DFT results

compound, system, theory, remark, result
amorphous SiO2 with 4.1 OH per nm², "band of the Si-O stretch of OH bonded to Si (mixed with the bend of OH bonded to Si; motion of the slab's own bonds; one mode per cell) at the reacting site after the step O-H* + SiH2I2 → O-SiH2I* + HI, 1.5 nm² cell", r2SCAN+rVV10, "one small patch, and a learned potential made the glass; the product may have lower forms", mean internuclear distance r of the bonds taking part in the stretch 1.628 Å; Cartesian IFC between the bonded atoms in the bond direction 26.1 eV/Å²; contrib. of named motion to band 56 %
otherwise H-passivated (110) surface of Si, "band of the symmetric Si-H stretch of SiH3 bonded to Si (one mode per cell) at the reacting site after the step SiH3Cl(g) → SiH3* + Cl* (at two bonded surface atoms (bare Si and bare Si)), cell area 1.3 nm²", r2SCAN+rVV10, the product may have lower forms, mean internuclear distance r of the bonds taking part in the stretch 1.486 Å; Cartesian IFC between the bonded atoms in the bond direction 16.5 eV/Å²
otherwise H-passivated Ge(001)-(2×1) surface, "band of the antisymmetric Ge-H stretch of GeH3 bonded to Ge (2 modes per cell) at the reacting site before the step GeH3* → GeH* + H2(g) (at the two atoms of one dimer (Ge-GeH3 and Ge-H)), cell area 2.6 nm²", r2SCAN+rVV10, -, mean internuclear distance r of the bonds taking part in the stretch 1.530 Å; Cartesian IFC between the bonded atoms in the bond direction 15.7 eV/Å²
β-phase Si3N4 (0001) surface with areal densities of 6.0 NH2/nm² and 6.0 NH/nm², "band of the N-C stretch of CH3 bonded to N (mixed with the C-C stretch of CH3 bonded to C; the 2nd highest in wavenumber of 3 such; one mode per cell) at the reacting site after the step N-H* + Hf(NEtMe)4 → N-Hf(NEtMe)3* + HNEtMe, cell area 1.5 nm²", rev-vdW-DF2, the product may have lower forms, mean internuclear distance r of the bonds taking part in the stretch 1.456 Å
OH-terminated α-Al2O3(0001) with 15.3 bridging OH nm⁻², "band of the O-H stretch of weakly hydrogen-bonded OH bonded to two Al and Hf (2 modes per cell) at the reacting site after the step O-H* + O-HfCl3* → (O)2HfCl2* + HCl (earlier: HfCl4 binds at O-H and loses Cl as HCl), cell area 1.4 nm²", PBEsol, the product may have lower forms, mean internuclear distance r of the bonds taking part in the stretch 0.983 Å